compound & space group & functional & result \\
\hline
monoclinic CdBaH$_{2}$O$_{2}$F$_{2}$ & Pm & r²SCAN+D3(BJ)-ATM & theoretical band gap 3.80 eV \\
hexagonal CdCaOSe & P6$_{3}$mc & MACE-MPA-0 (machine-learned potential) & B$_{0}$ 59 GPa \\